First-principles data

crystal  space group  system  method  remark  result
KHCl2  P21/m  -  r²SCAN+rVV10  -  electron band mass 0.46 m_e
C$_6$H$_8$N$_8$O$_8$  C2/m  at 1.5 GPa  HSE06+D3  -  electron band mass 1.39 m_e
Mg$_3$AuRh$_4$  P4/mmm  -  vdW-DF-cx  -  electronic density of states near the Fermi level (within about 0.2 eV) 1.029 states/eV per atom
C$_4$H$_5$NO$_4$Te  P-1  -  rVV10  doubtful  harmonic average of the effective mass of holes over crystal directions 4.783 m_e
double perovskite barium manganese tungstate  -  -  MACE-MPA-0 (machine-learned potential)  not the ground state  volume 15 A^3/atom
ordered Ta$_{0.5}$Nb$_{0.5}$W$_3$  Cmmm  -  r²SCAN+rVV10  doubtful  electronic density of states near the Fermi level (within about 0.2 eV) 0.298 states/eV per atom
CrFrF$_6$  R-3m  no spin  vdW-DF2  doubtful: it includes the strain energy of another functional's geometry  total energy with respect to the ferromagnetically initialized calculation 230.5 meV per Cr atom
ordered RbTe$_{0.75}$Se$_{0.25}$  Pm  -1.5% biaxial strain in the (001) plane  PET-OMAD-S+D3(BJ) (machine-learned potential)  -  elastic strain energy 2.024 meV atom⁻¹; mean in-plane normal stress in the tension-positive convention -0.680 GPa